Simulation summary

At the transition-state theory on r2SCAN+rVV10 level, the reaction Mo(CO)6 → Mo(CO)5* + CO at a full inhibitor layer of (dimethylamino)trimethylsilane (bound by SiMe3(NMe2) + H* → SiC3H9* + C2H7N; 2.8 per nm²), less one molecule per cell, on OH-terminated amorphous SiO2 (4.1 OH nm⁻²) (1.45 nm² cell, gas at 10 Pa) (remark: not checked against measurements; one patch of a glass that a learned potential made; the slab has a lower form; with estimated vibrations) shows a base-10 logarithm of the product desorption rate constant in s⁻¹ at 250 °C of 12.6 and a log10 of the reaction probability per surface collision at 250 °C of -12.3.